Simulation summary

With PBEsol, we obtain for CoPdPtNi (Pm) an average DOS within approximately ±0.4 eV of the Fermi level of 1.325 states/eV per atom, a spin polarisation near the Fermi level of -54.88 %, a maximum site-projected spin moment of 1.895 μB and a mixing enthalpy with respect to Cmmm CoPt2Ni and Cmmm CoPd2Ni of -9.089 meV/atom.
With PBE, we obtain for Ni3InBi (P-6m2) an average DOS within approximately ±0.4 eV of the Fermi level of 0.694 states/eV per atom.